Simulation summary

FeP2O6 in C2/c
functional: r2SCAN+U
theoretical density: 3.24 g/cc